First-principles data

r²SCAN run on LuHg5 (space group Cmmm) finished: net spin moment = 0.00 Bohr magnetons per atom
r²SCAN run on Pt5Ge2 (space group P6_3cm) finished: net spin moment = 0.00 Bohr magnetons per atom
r²SCAN run on Re (space group Fm-3m) finished: net spin moment = 0.00 Bohr magnetons per atom
PBEsol run on LaIr2Si2 (space group I4/mmm) finished: net spin moment = 0.00 Bohr magnetons per atom
HSE06 run on NaAgO (space group I4/mmm) finished: net spin moment = 0.00 Bohr magnetons per atom
r2SCAN+rVV10 run on AgMgInSe3 (space group P-4) finished: net spin moment = 0.00 Bohr magnetons per atom
r²SCAN run on Li2Ni2H5 (space group P4/mmm) finished: net spin moment = 0.00 Bohr magnetons per atom
r2SCAN+rVV10 run on CuBe2GaTe4 (space group I-4) finished: net spin moment = 0.00 Bohr magnetons per atom